Task: estimate the PBEsol result for the V-Al compound V₂Al₃ in C2/m (remark: without LO-TO splitting).
Answer: maximum zone-center phonon frequency (no LO-TO splitting) 370 cm⁻¹

Task: estimate the MACE-MPA-0 (machine-learned potential) result for the Pd-Au-Zn compound PdAu₂Zn in I4̄m2 (at the lattice parameters of NiAu₂Zn) (remark: without LO-TO splitting).
Answer: maximum zone-center phonon frequency (no LO-TO splitting) 184 cm⁻¹